First-principles data

Calculations on TiO2-II [Pbcn, no. 60] (-2.4% biaxial strain in the (010) plane) with DFT (PBEsol) yield a distance from Ti to its farthest first-shell neighbor of 2.091 Å and a relative change in the (010) interplanar spacing of 2.615 %.
Calculations on C54-TiSi2 (+0.75% biaxial strain in the (001) plane) with DFT (PBE) yield a distance from Ti to its farthest first-shell neighbor of 2.804 Å and a relative change in the (001) interplanar spacing of -0.232 %.
With DFT (PBE), we obtain for TiCoPtAl [Pmmm, no. 47] (-2.4% biaxial strain in the (001) plane) a distance from Ti to its farthest first-shell neighbor of 2.899 Å and a relative change in the (001) interplanar spacing of 2.357 %.
Calculations on HfTiNb2N4 [P2/m, no. 10] (+0.5% uniaxial strain along [001]) with DFT (PBEsol) yield a distance from Ti to its farthest first-shell neighbor of 2.141 Å and an average strain perpendicular to the loading direction of -0.149 %.
With DFT (PBEsol), we obtain for ZrTiCu2 [Cm, no. 8] (+0.5% uniaxial strain along [001]) a distance from Ti to its farthest first-shell neighbor of 3.225 Å and an average strain perpendicular to the loading direction of -0.518 %.
With DFT (PBE), we obtain for HfTi2Ta3N6 [Pmm2, no. 25] (-1.5% uniaxial strain along [001]) a distance from Ti to its farthest first-shell neighbor of 2.244 Å and an average strain perpendicular to the loading direction of 0.488 %.
Calculations on HfTi3O8 [C2/m, no. 12] (+2% biaxial strain in the (100) plane) with DFT (PBEsol) yield a distance from Ti to its farthest first-shell neighbor of 2.010 Å and a relative change in the (100) interplanar spacing of -2.506 %.
Calculations on Ba2SrTi3O9 [Cmmm, no. 65] with DFT (PBE) yield a distance from Ti to its farthest first-shell neighbor of 2.018 Å.
With PBE+D3(BJ), we obtain for Zr2TiSnS8 [P2/m] (+1.5% uniaxial strain along [100]) a distance from Ti to its farthest first-shell neighbor of 2.486 Å and an average strain perpendicular to the loading direction of -0.325 %.
Calculations on Ti4CN3 [C2/m, no. 12] (-1% biaxial strain in the (010) plane) with DFT (PBE) yield a distance from Ti to its farthest first-shell neighbor of 2.147 Å and a relative change in the (010) interplanar spacing of 0.562 %.
Calculations on ZrTiSi2 [Pmn21, no. 31] (+3% uniaxial strain along [100]) with DFT (PBE) yield a distance from Ti to its farthest first-shell neighbor of 2.759 Å and an average strain perpendicular to the loading direction of -0.825 %.
Calculations on SrTiO3 [Imma] (-1% uniaxial strain along [100]) with DFT (PBEsol) yield a distance from Ti to its farthest first-shell neighbor of 1.958 Å and an average strain perpendicular to the loading direction of 0.234 %.
Calculations on TiPtSi2 [P21/m, no. 11] (+1.5% biaxial strain in the (001) plane) with DFT (PBEsol) yield a distance from Ti to its farthest first-shell neighbor of 2.985 Å and a relative change in the (001) interplanar spacing of -1.464 %.
With DFT (PBE), we obtain for TiSiO4 [Cmmm] (+1.6% biaxial strain in the (001) plane) a distance from Ti to its farthest first-shell neighbor of 2.064 Å and a relative change in the (001) interplanar spacing of -0.841 %.
Calculations on TiCuAl4 [Amm2] (-0.5% biaxial strain in the (001) plane) with DFT (PBE) yield a distance from Ti to its farthest first-shell neighbor of 2.864 Å and a relative change in the (001) interplanar spacing of 0.424 %.
With DFT (PBEsol), we obtain for HfTiN [Cmmm, no. 65] (+1.2% uniaxial strain along [001]) a distance from Ti to its farthest first-shell neighbor of 2.097 Å and an average strain perpendicular to the loading direction of -0.255 %.